Calculated properties

AuSnSb2 [I-42d], (110) surface, 9.0 Å film by DFT-r2SCAN => ionization energy 4.61 eV